Within DFT-r2SCAN, an O atom (bonded to 1 In and 3 Zn; 3.36 Å from the defect) at an O vacancy holding two H (charge +2; as one H on metal and a hydroxyl; the missing O was bonded to 3 In and 1 Zn; nearest metals In at 2.1 Å, In at 2.1 Å, In at 2.6 Å, Zn at 2.7 Å and Ga at 3.2 Å) in amorphous InGaZnO4 (cooled at 3 K/ps) (remark: such values missed their lab check; a learned potential made the glass) is found to have a ¹⁷O NMR quadrupolar coupling parameter C_Q of -1.66 MHz and a η<sub>Q</sub> of 0.59.
The reaction Ru(tmm)(CO)3 → Ru(tmm)(CO)2* + CO (Ru(tmm)(CO)3 = tricarbonyl(trimethylenemethane)ruthenium) at a full inhibitor layer of 1,3-dimethylimidazol-2-ylidene (bound by IMe + H* → C5H9N2*; 0.7 per nm²) on amorphous SiO2 with 4.1 OH per nm² (1.45 nm² cell) was studied in ωB97M-V//r2SCAN+rVV10 (remark: not checked against measurements; one patch of a glass that a learned potential made; the slab has a lower form), where its reaction energy from the separated reactants to the adsorbed products equals 0.09 eV and its E(separated products) − E(separated reactants) equals 0.30 eV.